Crystal & Space group & Method & Result \\
\hline
YIrBi intermetallic & No. 189 & DFT-r2SCAN & mean Bader charge (Y) 1.73 e; mean Bader charge (Ir) -1.60 e; mean Bader charge (Bi) -0.13 e \\
YCo$_{2}$GeC & No. 63 & DFT-r2SCAN & magnetic moment 0.00 μB per atom \\
strontium erbium sulfide (SrEr$_{2}$S$_{4}$) & No. 62 & DFT-r2SCAN & elastic constant (C44) 44.1 GPa; elastic constant (C55) 29.0 GPa; elastic constant (C66) 33.6 GPa \\
Co$_{3}$Ni$_{2}$ intermetallic & No. 166 & DFT-r2SCAN & absorption of a small sphere in water (400 to 700 nm) 13 μm²/μm³; absorption of a small sphere in water (700 to 1350 nm) 3.5 μm²/μm³ \\
potassium sodium tin chloride (KNa$_{2}$Sn$_{2}$Cl$_{7}$) & No. 44 & r2SCAN+rVV10 & electron density of states mass 1.2 m_e; effective density of conduction states at 300 K 3.4e+19 per cm³; distance to the next conduction band 0.15 eV; hole mass 0.43 m_e; hole density of states mass 1.1 m_e; effective density of valence states at 300 K 2.7e+19 per cm³ \\
potassium thallium nickel fluoride (K$_{3}$Tl$_{3}$NiF$_{8}$) & No. 166 & r2SCAN+U & mean spins with what they induce (Ni) 2 μB \\
ordered W$_{0.5}$Mo$_{0.5}$ & No. 2 & DFT-r2SCAN & elastic constant (C11) 495 GPa; elastic constant (C12) 201 GPa; elastic constant (C13) 189 GPa; elastic constant (C22) 472 GPa; elastic constant (C23) 217 GPa; elastic constant (C33) 481 GPa \\
MnAu$_{6}$Sn intermetallic & No. 123 & DFT-r2SCAN & plasma frequency 5.38 eV; rms Fermi velocity 7.64 ×10⁵ m/s; resistivity times mean free path 13.6 ×10⁻¹⁶ Ω m²; lowest plasma frequency 4.99 eV; highest plasma frequency 5.57 eV; resistivity times mean free path along best axis 12.8 ×10⁻¹⁶ Ω m² \\